DFT results

diamond cubic silicon (space group Fd-3m), Au_Si-O_i pair, charge 0, spin 1/2, about Cs symmetry, nucleus: Au with 4 Si at 2.37 to 2.43 Å, part of the defect, 2.42 Å from the atom with the most spin / r²SCAN on HSE06 geometries (remark: transition-metal guests' couplings missed their lab check) / ¹⁹⁷Au isotropic hyperfine coupling constant -52.5 MHz / dipolar part T of the ¹⁹⁷Au hyperfine coupling (A∥ = a_iso + 2T) 18.3 MHz